bare Co(0001), full inhibitor layer of acetic acid (bound by AcOH → C2H3O2* + ½ H2), 1.47 nm² cell, 6.8 molecules per nm²; r2SCAN+rVV10; diameter of the widest opening once the most weakly held molecule is removed: 2.3 Å; fraction of the surface covered by the molecules' van der Waals spheres: 0.98; diameter of the widest opening: 0.8 Å; mean height of the molecules' top atoms above the surface: 4.5 Å
a-Si$_{3}$N$_{4}$ with 4.3 NH$_{2}$/nm² and 4.3 NH/nm², full inhibitor layer of 1-octanethiol (bound by OctSH + NH2* → C8H17S* + NH3), 3.4 molecules per nm² in a 1.16 nm² surface cell; r2SCAN+rVV10 (remark: one patch of a glass that a learned potential made; the slab has a lower form; this layer may not form); diameter of the widest opening once the most weakly held molecule is removed: 1.9 Å; fraction of the surface covered by the molecules' van der Waals spheres: 0.98; diameter of the widest opening: 0.9 Å; mean height of the molecules' top atoms above the surface: 8.1 Å